When B6Nb2Y in P6/mmm, no. 191 is calculated with PET-OMat-S (machine-learned potential), the bulk elastic modulus is 228 GPa.
When ordered FeSc2Si0.5Ge1.5 in Cm, no. 8 is calculated with r2SCAN, the formation energy is -0.62 eV per atom.
When NbPtSe8Sn2 in P2/m, no. 10 is calculated with rev-vdW-DF2, the formation energy is -0.41 eV per atom.
When a two-dimensional structure of INpO in P4/nmm, no. 129 (1-layer-thick film) is calculated with MACE-MPA-0 (machine-learned potential) (remark: doubtful: it includes the strain energy of another functional's geometry), the formation energy is -2.24 eV per atom.
We ran HSE06 on a neutral copper monovacancy (10-fold site) in Cu6La2P3 in P31m, no. 157 (33-atom supercell, referenced to the pure elements) (remark: doubtful: it includes the strain energy of another functional's geometry) and found that its formation energy E_f is 0.55 eV.
When ordered In0.4Ga0.6P0.6As0.4 in R3m, no. 160 is calculated with r2SCAN, the lattice parameter a is 4.039 Å and the lattice parameter c is 49.75 Å.
We ran r2SCAN on Ac2S2Te(10-11) surface in P-3m1, no. 164 (11.1 Å thick layer) and found that its EA is 1.40 eV.
We ran PBEsol on PtRhSr4(001) surface in C2/c, no. 15 (5.6 Å thick layer) and found that its average DOS within approximately ±0.2 eV of the Fermi level is 0.616 states/eV per atom.
When Ga5PtRh4(110) surface in P4/mmm, no. 123 (8.3 Å thick layer) is calculated with GAM (remark: doubtful: it includes the strain energy of another functional's geometry), the surface energy σ is 1.45 J/m^2.
When substitutional hafnium on the lanthanum site in AlLaO6Ru2 in Pmn2_1, no. 31 (1 in every 4 substituted) is calculated with PBEsol (remark: doubtful), the ΔE_sub is -0.23 eV.
When Al8Ga4La2PdPt in I4/mmm, no. 139 is calculated with PBEsol, the average DOS within approximately ±0.4 eV of the Fermi level is 0.222 states/eV per atom and the LaPdGa2Al4–LaPtGa2Al4 mixing energy (P4/mmm endmembers as reference) is 1.408 meV per atom.
When Ru3Te6V in R-3, no. 148 is calculated with PBEsol+DMFT, the calculated energy gap is 0.00 eV.
When substitutional tin on the germanium site in GeSi11 in R3, no. 146 (1 in every 4 substituted) is calculated with MACE-MPA-0 (machine-learned potential), the ΔE_sub is 0.50 eV.
We ran r2SCAN+rVV10 on the (110) surface of MgCoAs in Pnma (10.1 Å film) (remark: doubtful: it includes the strain energy of another functional's geometry) and found that its surface energy σ is 1.47 J/m^2.
We ran BEEF-vdW on Ge2In4Sr3(010) surface in C2/m, no. 12 (6.9 Å thick layer) and found that its calculated energy gap is 0.00 eV.
We ran PET-OMAD-S (machine-learned potential) on In2Ga6As2Bi3Sb3 in C2 and found that its bulk elastic modulus is 46 GPa.
We ran HISS on Ag2BBaSe4 in I-42m, no. 121 and found that its average DOS within approximately ±0.4 eV of the Fermi level is 0.284 states/eV per atom.
We ran optB88-vdW on substitutional antimony on the silicon site (6-fold site) in MoSiTa in P-62m, no. 189 (1 in every 9 substituted) and found that its average DOS within approximately ±0.4 eV of the Fermi level is 0.370 states/eV per atom.
We ran r2SCAN on substitutional aluminum on the nickel site in NbNi2Zn3 in P4/mmm, no. 123 (1 in every 8 substituted) and found that its lattice parameter a is 2.855 Å, its lattice parameter c is 9.744 Å, its avg. dopant–NN distance (8 neighbors) is 2.577 Å and its lattice volume change on a per-atom basis is 1.812 %.
We ran PBEsol on substitutional rhodium on the tungsten site in Ba3O9W2 in R-3c, no. 167 (1 in every 4 substituted) and found that its net spin magnetic moment per cell is 3 μ_B and its max. atomic spin moment m_s is 1.020 μ_B.
We ran r2SCAN on AgGa2In in P4/mmm, no. 123 and found that its lattice parameter a is 3.096 Å and its lattice parameter c is 8.175 Å.
When Ta4W3Ir in Pmmm is calculated with PBEsol, the bulk elastic modulus is 273 GPa.
When MoTaW4(11-20) surface in P-3m1, no. 164 (11.2 Å thick layer) is calculated with r2SCAN, the average distance from each atom to its closest neighbor is 2.701 Å, the slab thickness between the outermost nuclei is 9.046 Å and the minimum atomic pair distance r_min is 2.657 Å.
When a neutral lithium-on-osmium antisite in Cl6LiOs in C2/m, no. 12 (simulation box of 32 atoms) is calculated with r2SCAN, the net spin magnetic moment per cell is 1 μ_B and the max. atomic spin moment m_s is 1.732 μ_B.